Y$_6$PtIn$_2$ (P$\bar{6}$2m, #189), neutral In vacancy (VIn), calculated in a cell of 27 atoms by r2SCAN meta-GGA -> density of states within about 0.4 eV of the Fermi energy 1.284 states/eV per atom
CePdAl3 (I4mm), (100) surface, 10.6 Å film by DFT (PBEsol) -> density of states within about 0.2 eV of the Fermi energy 2.126 states/eV per atom
Hf2TiN3 (P21/m), C substituting for N (next to 5 Hf and 1 Ti), 1 in 12 by DFT (PBEsol) (remark: doubtful: two programs disagree under PBEsol) -> substitution energy 1.55 eV
Nb4Mo3Cr (P4/mmm) by r2SCAN meta-GGA -> density of states within about 0.2 eV of the Fermi energy 0.667 states/eV per atom
Na$_2$UO$_3$(010) (C2/m, #12), 10.2 Å thin film by HISS -> theoretical bandgap energy 1.45 eV
SrOs$_2$O$_6$(10$\bar{1}$1) (P$\bar{3}$1m, #162), 10.2 Å thin film by r2SCAN+D3(BJ) -> surface formation energy 0.90 J/m^2
Al$_7$As$_6$Sb (Cm, #8), Mg incorporated on the Al sublattice (MgAl) (site 5 of 7), substituted fraction x = 1/21 by r2SCAN meta-GGA -> cell parameter a 13.57 angstrom, cell parameter along the b axis 4.022 angstrom, unit cell dimension c 12.31 angstrom, mean dopant-site bond length (CN = 4) 2.577 angstrom, atomic volume change ΔΩ/Ω$_0$ 0.554 %
PdNiCu$_4$, (110) slab, roughly 9 Å in thickness, outermost Cu sites occupied by Au by HSE06 hybrid DFT -> theoretical bandgap energy 0.00 eV
Ta2WMoS8 (P3m1), Sb substituting for Ta (site 1 of 2), 1 in 6 by optB86b-vdW -> density of states within about 0.4 eV of the Fermi energy 0.299 states/eV per atom
Ga$_8$NAs$_7$ (R3, #146), neutral N on the As site (NAs) (site 2 of 3), calculated in a cell of 32 atoms by r2SCAN meta-GGA -> average outward movement of the atoms coordinating the defect site -0.370 angstrom, maximum host-atom displacement 0.428 angstrom
Mn$_2$AlSi(100) (I4/mmm, #139), 3.7 Å thin film by r2SCAN+rVV10 -> maximum local spin moment 3.626 Bohr magnetons
Ga$_3$PAs$_2$ (C222, #21), neutral As vacancy (VAs) (site 1 of 3), 24-atom simulation cell, with respect to the elemental phases by DFT (PBEsol) -> E$_f$ 3.04 eV
HfGe$_6$C$_7$ (Imm2, #44) by r2SCAN meta-GGA -> directionally averaged hole effective mass (harmonic mean) 0.433 mₑ
MgPd$_2$ (Pnma, #62) by r2SCAN+SOC -> density of states within about 0.4 eV of the Fermi energy 0.319 states/eV per atom
Ti$_5$ZnGa$_2$(100) (I4/mmm, #139), 7.9 Å thin film by HSE06 hybrid DFT (remark: doubtful: it includes the strain energy of another functional's geometry) -> surface formation energy 1.80 J/m^2
SrCaRuGa (Pm, #6) by PET-OMAD-S (machine-learned potential) -> excess enthalpy over a mechanical mixture of R3m Sr$_2$RuGa and R3m Ca$_2$RuGa -1.808 meV/atom